Q: What does DD-PBE0 on HSE06 geometries give for a B-for-In substitution neighboring the H interstitial in InP (indium phosphide) (charge 0, spin 1/2, about C3v symmetry, nucleus: In with 4 P at 2.54 to 2.55 Å, 2.54 Å from the atom with the most spin, mean of 3 alike) (remark: this charge is never the stable one)?
A: The spin density integrated over the atom's Voronoi cell is 0.008 electrons.

Task: estimate the RPBE on r²SCAN geometries result for Au diffusion via vacancies in orthorhombic IrSi (iridium monosilicide) (Pnma, No. 62) (Ir sublattice, paired with V_Ir, lattice parameters b < a < c) (remark: not checked against measurements; an upper bound; activation energies built on it missed their lab check).
Answer: migration barrier Em (∥ [010]) 2.83 eV, upper-bound migration barrier for diffusion in the (001) plane 3.01 eV, Em (3D), upper bound 3.03 eV and energy of the highest solute–vacancy exchange transition state above the lowest-energy solute–vacancy pair 2.51 eV

Task: estimate the G0W0@r²SCAN + r²SCAN+rVV10 relaxation energies result for the Ti interstitial in orthorhombic antimony selenide (Pnma, No. 62) (remark: a lower state may be missing; less sure for a partly filled d or f shell; not converged with the cell's size; not checked against measurements).
Answer: acceptor ionization energy (0/-) 1.12 eV

Q: What does HSE06-D3(BJ)//r²SCAN+rVV10 give for the reaction CH3* → CH3(g) (desorption of a radical) at a surface As atom on otherwise clean AlAs(001)-c(4×4)β (a neighbouring As bears nothing, the dimer is the middle one of its block, 1.28 nm² cell) (remark: not checked against measurements)?
A: The desorption energy, ΔE_des is 1.29 eV.

Q: What does RPBE on rescaled PBEsol geometries give for a free-standing (0001) slab, 0.79 nm thick, of hexagonal Co (cobalt) (P63/mmc, No. 194) (4 atomic layers thick, top surface covered by an ordered nitrogen overlayer at 9.6 atoms nm⁻², T = 300 K, current ∥ [11-20]) (remark: not checked against measurements; a lower magnetic state may have been missed)?
A: The ballistic conductance normalised to width is 10.0 G₀/nm, the ballistic Landauer conductance per cross-sectional area G/A is 0.955 ×10¹⁵ S/m², the area-normalized ballistic conductance relative to bulk is 0.896, the bulk-normalized conductivity (CRTA, same τ as bulk) is 0.568, the percentage of ballistic conductance carried by majority-spin electrons is 41 % and the G_bal/G_bal,clean along the same crystal direction is 0.856.

Task: estimate the r2SCAN result for a near-interface V_O at the 4H-SiC(1-100)/SiO2 interface (at a depth of 1.3 Å in amorphous SiO2 from interface 1, 2-fold coordinated by Si) (remark: one site in one model; one charge is only metastable; not converged with the cell's size; the same calculation in HSE06 missed its lab check).
Answer: Fermi level above the 4H-SiC VBM at which charge states +1 and 0 have equal formation energy -1.44 eV

Q: What does HSE06-D3(BJ)//r²SCAN+rVV10 give for the etch step (*Ge)2(*GeI)GeI + Br(g) → (*Ge)2GeIBr + *GeI• (Br• breaking the Ge-Ge dimer bond) on I-terminated Ge(100)-(2×1), one I per dimer atom (cell area 1.28 nm²) (remark: this method missed its lab check on barriers; a ligand bridges two atoms, which the equation doesn't show; its electronic state is in doubt; semilocal DFT tends to lower or remove radicals' barriers; the etchant has already bound at the start; the saddle may be that of another motion)?
A: The overall energy barrier (largest energy rise from any state to any later state) is 0.22 eV.

Q: What does RPBE give for Ru substituting for Al at the Σ11 (113)[1-10] symmetric tilt grain boundary in L12 Al3Sc (one solute atom per 1.11 nm²) (remark: not checked against measurements)?
A: The Rice-Wang change in work of separation per solute atom, solute at its most stable site on either fracture surface (negative if embrittling) is 0.06 eV.